According to r2SCAN+rVV10, SiMe3Cl adsorbed on aminated monoclinic HfO2(001), with 3.8 bridging NH2 and 3.8 bridging OH per nm² (coverage 0.95 per nm², intact) (remark: not checked against measurements; the surface is metastable, as it has a lower form; at best metastable, as a reacted form is lower in r2SCAN+rVV10) has an adsorbate binding energy Eb (more negative = stronger binding) of -0.54 eV. At the rev-vdW-DF2//r2SCAN+rVV10 level, SiMe4 adsorbed on α-quartz SiO2(0001) with 9.7 geminal silanols per nm² (associative (non-dissociative) adsorption at 0.70 nm⁻²) (remark: the same calculation in r2SCAN+rVV10 missed its lab check) shows an adsorbate binding energy Eb (more negative = stronger binding) of -0.28 eV. According to RPBE-D3//r2SCAN+rVV10, SiMe3(NMe2) adsorbed on bare monoclinic ZrO2(-111) (associative (non-dissociative) adsorption at 0.75 nm⁻²) (remark: not checked against measurements) has an adsorbate binding energy Eb (more negative = stronger binding) of -1.17 eV. At the RPBE-D3//r2SCAN+rVV10 level, H₂O₂ on hydroxylated hexagonal La₂O₃(0001) at 10.0 OH nm⁻² (associative (non-dissociative) adsorption at 0.83 nm⁻²) (remark: not checked against measurements; one of several forms of this termination; the surface is metastable, as it has a lower form) shows an adsorbate binding energy Eb (more negative = stronger binding) of -0.91 eV. According to RPBE-D3//r2SCAN+rVV10, TaF5 adsorbed on hydroxylated α-Al2O3(0001), with 15.3 bridging OH per nm² (coverage 0.73 per nm², intact) (remark: not checked against measurements; counts from the monomer, though the vapour can be largely dimers; a bond of the surface opens) has an adsorbate binding energy Eb (more negative = stronger binding) of -1.66 eV. According to optB88-vdW//rev-vdW-DF2, SiF₃CH₃ adsorbed on the Ru(0001) surface (remark: the same calculation in rev-vdW-DF2 missed its lab check) has an adsorption energy ΔE_ads (exothermic negative) of -0.39 eV and a formation energy w.r.t. CH₄(g) + SiH₄(g) + HF(g) + H₂(g) of -4.41 eV. At the optB88-vdW level, BMe3 adsorbed on bare C54-TiSi2(001) (associative (non-dissociative) adsorption at 0.64 nm⁻²) (remark: not checked against measurements; the thin slab distorts; the surface is metastable, as it has a lower form; a bond of the surface opens) shows an adsorbate binding energy Eb (more negative = stronger binding) of -1.13 eV. At the RPBE//rev-vdW-DF2 level, a Si₂H₆ surface species on tetragonal MoSi₂(110) with Mo and Si in the outermost layer (remark: the same calculation in rev-vdW-DF2 missed its lab check; an adsorbate has partly split) shows an adsorption energy ΔE_ads (exothermic negative) of -1.16 eV and a formation energy ΔEf with respect to gaseous SiH₄ and H₂ of -1.04 eV. At the RPBE-D3//r2SCAN+rVV10 level, NH3 adsorbed on fluorinated anatase TiO2(001), with 4.7 terminal F per nm² (associative (non-dissociative) adsorption at 0.78 nm⁻²) (remark: not checked against measurements; the real surface's reconstruction is left out) shows an adsorbate binding energy Eb (more negative = stronger binding) of -1.03 eV. At the HSE06-D3//r2SCAN+rVV10 level, TiBr4 adsorbed on Si0.5Ge0.5(100)-(2×1), with one H on each dimer atom (coverage 0.82 per nm², intact) (remark: not checked against measurements; one random arrangement of the alloy) shows an adsorbate binding energy Eb (more negative = stronger binding) of -0.67 eV. At the HSE06-D3//r2SCAN+rVV10 level, F₂ on β-Si₃N₄(0001) with surface coverages of 6.0 OH/nm² and 6.0 NH/nm² (associative (non-dissociative) adsorption at 0.67 nm⁻²) (remark: not checked against measurements; the surface is metastable, as it has a lower form; at best metastable, as a reacted form is lower in r2SCAN+rVV10) shows an adsorbate binding energy Eb (more negative = stronger binding) of -0.04 eV. At the RPBE-D3//r2SCAN+rVV10 level, PH3 adsorbed on a free monolayer of MoS2, with one top S in 16 missing (coverage 0.72 per nm², intact) (remark: not checked against measurements) shows an adsorbate binding energy Eb (more negative = stronger binding) of -0.27 eV. According to rev-vdW-DF2, CH₃ on the Al-terminated CuAl₂(001) slab (θ phase, initial Cu adatom density 21.9 per nm²) (A = 1.46 nm²) (remark: this method missed its lab check on clean surfaces; the surface itself rearranges; the layer rearranges into a lower form than its reference; the layer has a lower arrangement that the search missed; the layer is metastable) has an adsorption energy ΔE_ads (exothermic negative) of -1.55 eV and a change in adsorption energy relative to the clean surface (positive = weaker binding) of 0.72 eV. At the optB88-vdW//rev-vdW-DF2 level, cyclo-CH₂CH₂CH₂CH₂CHCH adsorbed on Ir(211) (remark: the same calculation in rev-vdW-DF2 missed its lab check) shows an adsorption energy ΔE_ads (exothermic negative) of -2.04 eV and a formation energy ΔEf with respect to gaseous CH₄ and H₂ of 3.17 eV. According to vdW-DF2, butanal adsorbed on bare β-Mo2N(001) (coverage 0.69 per nm², intact) (remark: the same calculation in r2SCAN+rVV10 missed its lab check; the surface is metastable, as it has a lower form) has an adsorbate binding energy Eb (more negative = stronger binding) of -1.37 eV. At the optB88-vdW//rev-vdW-DF2 level, CH₃C(CH₂)OH on Al/Rh-terminated RhAl(110) (remark: the same calculation in rev-vdW-DF2 missed its lab check) shows an adsorption energy ΔE_ads (exothermic negative) of -1.06 eV and a formation energy E_f with respect to gaseous CH₄, H₂O and H₂ of 2.25 eV. According to RPBE//rev-vdW-DF2, MoBr₃ on N-precovered Mo(110) (8.0 N/nm²) (A = 1.12 nm²) (remark: the same calculation in rev-vdW-DF2 missed its lab check on clean surfaces; an adsorbed state may be short-lived) has an adsorption energy ΔE_ads (exothermic negative) of -2.15 eV. At the ωB97M-V//r2SCAN+rVV10 level, SiBr₄ adsorbed on clean Si(100)-(2×2), primitive cell, buckled dimers (associative (non-dissociative) adsorption at 0.85 nm⁻²) (remark: the same calculation in r2SCAN+rVV10 missed its lab check; at best metastable, as a reacted form is lower in r2SCAN+rVV10) shows an adsorbate binding energy Eb (more negative = stronger binding) of -0.69 eV. At the RPA@PBEsol//r2SCAN+rVV10 level, AlMe2Cl on the clean, unpassivated Cu₂O(111) surface (associative (non-dissociative) adsorption at 0.81 nm⁻²) (remark: not checked against measurements; counts from the monomer, though the vapour can be largely dimers; the surface is metastable, as it has a lower form; at best metastable, as a reacted form is lower in r2SCAN+rVV10) shows an adsorbate binding energy Eb (more negative = stronger binding) of -2.74 eV. At the vdW-DF2 level, octamethylcyclotetrasiloxane adsorbed on bare Cu(111) (associative (non-dissociative) adsorption at 0.67 nm⁻²) (remark: the same calculation in r2SCAN+rVV10 missed its lab check) shows an adsorbate binding energy Eb (more negative = stronger binding) of -0.66 eV. According to RPBE-D3//r2SCAN+rVV10, acetic acid adsorbed on Ge(100)-(2×1), with one Cl on each dimer atom (coverage 0.78 per nm², intact) (remark: not checked against measurements) has an adsorbate binding energy Eb (more negative = stronger binding) of -0.34 eV. According to RPBE-D3//r2SCAN+rVV10, adsorbed H₂S on a fluorinated wz-ZnO (10-10) surface carrying 11.9 F atoms per nm² (associative (non-dissociative) adsorption at 0.75 nm⁻²) (remark: not checked against measurements; the surface is metastable, as it has a lower form; a bond of the surface opens) has an adsorbate binding energy Eb (more negative = stronger binding) of -0.80 eV. According to optB88-vdW//rev-vdW-DF2, CH₃I on Al/Co-terminated CoAl(110) (remark: the same calculation in rev-vdW-DF2 missed its lab check) has an adsorption energy ΔE_ads (exothermic negative) of -0.95 eV and a formation energy E_f with respect to gaseous CH₄, HI and H₂ of -0.32 eV. At the optB88-vdW//rev-vdW-DF2 level, the H₂ adsorbate on the Al₃Sc(111) slab with mixed Al–Sc termination and a pre-existing Al adlayer of 13.8 atoms/nm² (A = 1.16 nm²) (remark: the same calculation in rev-vdW-DF2 missed its lab check on clean surfaces) shows an adsorption energy ΔE_ads (exothermic negative) of -0.05 eV. According to HSE06-D3//r2SCAN+rVV10, N2H4 adsorbed on bare β-Ga2O3(010) (coverage 0.73 per nm², intact) (remark: the surface is metastable, as it has a lower form) has an adsorbate binding energy Eb (more negative = stronger binding) of -3.14 eV. At the vdW-DF2 level, OH on the 0.5 ML threefold-O (2×1) precovered W(110) surface (associative (non-dissociative) adsorption at 0.88 nm⁻²) (remark: not checked against measurements) shows an adsorbate binding energy Eb (more negative = stronger binding) of -3.75 eV. According to RPBE//rev-vdW-DF2, adsorbed CO on Al-terminated RuAl(100) carrying 5.6 pre-adsorbed C per nm² (A = 1.07 nm²) (remark: the same calculation in rev-vdW-DF2 missed its lab check on clean surfaces; the surface itself rearranges) has an adsorption energy ΔE_ads (exothermic negative) of -0.67 eV and a change in adsorption energy relative to the clean surface (positive = weaker binding) of -0.08 eV. According to rev-vdW-DF2//r2SCAN+rVV10, atomic H adsorbed on hydroxylated bixbyite Y2O3(111), with 3.1 bridging OH per nm² (coverage 0.52 per nm²) (remark: not checked against measurements) has an adsorbate binding energy Eb (more negative = stronger binding) of -1.58 eV and an adsorption energy with respect to 1/2 H₂(g) of 0.85 eV. According to RPBE, CO adsorbed on bare NiSi(010), in the setting Pnma, whose b is the shortest axis (coverage 0.89 per nm², intact) (remark: not checked against measurements; the thin slab distorts; the surface is metastable, as it has a lower form) has an adsorbate binding energy Eb (more negative = stronger binding) of -1.01 eV. According to rev-vdW-DF2, cyclo-CH₂CH₂CH₂CH₂CH₂CH₂ adsorbed on Rh(111) (remark: this method missed its lab check) has an adsorption energy ΔE_ads (exothermic negative) of -0.73 eV and a formation energy ΔEf with respect to gaseous CH₄ and H₂ of 3.08 eV. At the ωB97M-V//r2SCAN+rVV10 level, SiMe2(NMe2)2 adsorbed on 4H-SiC(0001), with one OH on each top Si atom (associative (non-dissociative) adsorption at 1.02 nm⁻²) (remark: not checked against measurements; an idealized termination) shows an adsorbate binding energy Eb (more negative = stronger binding) of -0.66 eV. According to RPA@PBEsol//r2SCAN+rVV10, SiH4 adsorbed on AlN(0001), with NH2 on three in four of the top Al atoms and NH3 on the rest (coverage 1.00 per nm², intact) (remark: not checked against measurements; the slab has an unscreened polarization field) has an adsorbate binding energy Eb (more negative = stronger binding) of -0.14 eV.